La$_{3}$Te$_{2}$S (P$\bar{3}$m1) by PBEsol → formation energy -1.80 eV/atom
Be$_{4}$RbAs$_{3}$ (P4/mmm) by HSE06 → calculated widest gap near the Fermi level 1.090 eV, calculated gap between filled and empty levels 1.090 eV